Ru5GeSi4 (R-3m), +2.4% shear strain between [1-100] and [11-20]; DFT (r2SCAN); DOS within ~0.2 eV of EF: 0.138 states/eV per atom; ΔE vs. the undeformed cell: 2.466 meV per atom; τ_shear: 2.653 GPa
CaCdMg2Se4 (Cm), on the lattice of Mg2CdCaS4; DFT (PBEsol); electron effective mass m*: 0.18 m_0
Co2NiSiGe (P-6m2), +3% biaxial strain in the (0001) plane; DFT-LDA; DOS within ~0.2 eV of EF: 1.084 states/eV per atom
Rh3YC (Pm-3m); MACE-MPA-0 (machine-learned potential); atomic volume: 14.5 Å³ per atom
GaInZn3O6 (R3m); DFT (PBE); ΔEf: -1.41 eV per atom
Sn4PbS5 (I4/mmm), +2% uniaxial strain along [001]; DFT (PBEsol); ΔE vs. the undeformed cell: 3.916 meV per atom; tension-positive uniaxial stress: 2.540 GPa
Zn2HgSTe2 (P3m1); PET-OMat-S (machine-learned potential); ΔEf: -0.37 eV per atom
fluorite-type CuAl2, -3% biaxial strain in the (001) plane, other dimensions held; DFT (r2SCAN); frequency of the lowest Γ-point optical mode (negative values denote imaginary frequencies): 295.4 cm^-1
Bi2SrTe4, 2D sheet; DFT (PBEsol); ΔEf: -0.60 eV per atom
V2Se8I (I422), +1.5% uniaxial strain along [110]; DFT (PBE); mean ε_trans: -0.316 %
Ru2SrPbO6 (P4mm); DFT (r2SCAN) (remark: doubtful: it includes the strain energy of another functional's geometry); ΔEf: -1.56 eV per atom
Ni2InCrO5 (Cmcm); PBE+U; a-axis lattice constant: 3.521 angstrom; b-axis length: 5.757 angstrom; unit-cell edge length c: 22.10 angstrom